{"formula": "amorphous Ta48Hf29Mg23 oxide", "xc": "r²SCAN", "remark": "a learned potential made the glass", "ε(0)": 18.0}
{"formula": "melt-quenched amorphous SiTaON (26 at.% Si, 9.1 at.% Ta, 44.7 at.% O and 20.1 at.% N)", "xc": "r²SCAN", "remark": "a learned potential made the glass", "formation energy per atom [eV atom⁻¹]": -2.243}
{"formula": "melt-quenched amorphous indium zinc gallium tin oxide (Zn/(In+Zn+Ga+Sn) = 0.19, Ga/(In+Zn+Ga+Sn) = 0.17, Sn/(In+Zn+Ga+Sn) = 0.05)", "xc": "r²SCAN+rVV10", "remark": "a learned potential made the glass", "volumetric mass density [g/cm³]": 6.538, "E-modulus [GPa]": 114, "average cation CN": 5.33, "average bond distance [angstrom]": 2.096, "formation energy per atom [eV atom⁻¹]": -1.78}
{"formula": "melt-quenched amorphous indium tin tungsten oxide (Sn/(In+Sn+W) = 0.3, W/(In+Sn+W) = 0.14)", "xc": "r²SCAN+rVV10", "remark": "a learned potential made the glass", "volumetric mass density [g/cm³]": 6.696, "E-modulus [GPa]": 97.7, "average cation CN": 5.58, "average bond distance [angstrom]": 2.084, "formation energy per atom [eV atom⁻¹]": -1.86}
{"formula": "melt-quenched amorphous Ge-Se-S (32 at.% Se and 20 at.% S, balance Ge)", "xc": "r²SCAN+rVV10", "remark": "a learned potential made the glass", "volumetric mass density [g/cm³]": 4.325, "E-modulus [GPa]": 29.8, "average coordination number": 2.94, "average bond distance [angstrom]": 2.446, "formation energy per atom [eV atom⁻¹]": -0.148}
{"formula": "amorphous Hf67Al27Zr6 oxide", "xc": "r²SCAN+rVV10", "remark": "a learned potential made the glass", "volumetric mass density [g/cm³]": 8.027, "E-modulus [GPa]": 154, "average cation CN": 6.03, "average bond distance [angstrom]": 2.049, "formation energy per atom [eV atom⁻¹]": -3.60}
{"formula": "amorphous Al59Sr41 oxide", "xc": "r²SCAN with HSE06's shift", "remark": "a learned potential made the glass", "calculated optical gap E_opt from Tauc extrapolation [eV]": 5.04, "refractive index (633 nm)": 1.684}
{"formula": "amorphous Si89La11 oxynitride with 87% N", "xc": "r²SCAN with HSE06's shift", "remark": "a learned potential made the glass", "refractive index (633 nm)": 2.045}